Simulation summary

- NbSnTi2 in #225, As-on-Sn substitution, substituted fraction x = 1/8: r2SCAN substitution energy -0.31 eV
- CaNi3O4 in #223, neutral vacant Ca site, 32-atom supercell, elemental reference states: r²SCAN+rVV10 defect formation enthalpy ΔHf 6.72 eV
- YNiSn in P31m, neutral Ni vacancy (next to 6 Sn and 3 Y), 27-atom cell: LDA N(E) within ~0.4 eV of EF 0.542 states/eV per atom
- Cu2Pt3(10-10) in #164, 7.0 Å thick layer: r2SCAN mean nearest-neighbour distance 2.553 angstrom, film thickness (nucleus to nucleus) 6.157 angstrom, min. internuclear distance 2.487 angstrom
- S2Sc3 in #167: r2SCAN mean atomic volume 19.9 Å³ per atom
- In4Mg4Sn(001) in #139, 4.4 Å thick layer: r²SCAN+SOC N(E) within ~0.2 eV of EF 0.475 states/eV per atom
- AlAs4Ga5Sb2 in #25, neutral vacant As site (site 2 of 4), 24-atom supercell: LDA (remark: doubtful) cell spin magnetic moment 0.000 Bohr magnetons, largest on-site spin moment 0.000 Bohr magnetons
- Rb2PoCl6 in I4/m, (101) surface, 11.9 Å film: HSE06 surface formation energy 0.04 J m-2
- HTe2V in #160: LDA hole effective mass mh* harmonically averaged over directions 0.428 mₑ
- Ca4Ir2Rh2AlGa in C2: PET-MAD-S 1.6 (machine-learned potential) arithmetic mean of the Voigt and Reuss shear moduli 40.50 GPa, VRH-averaged elastic modulus E 105.0 GPa, ω_max(Γ) of the simulation cell 357.6 1/cm, energy of mixing ΔE_mix (reference states: Ca2IrRhGa and Ca2IrRhAl, both in space group Imm2) -0.809 meV atom⁻¹, Poisson's ratio from the Hill-averaged bulk and shear moduli 0.297, aggregate compressional wave velocity VP 4.510 km s⁻¹
- BaHfSe3 in Cmcm: optB88-vdW calculated Eg (direct) 0.615 eV
- La5IrGa2 in Pbam, (010) surface, 6.0 Å film: HSE06 (remark: doubtful: it includes the strain energy of another functional's geometry) surface formation energy 0.80 J m-2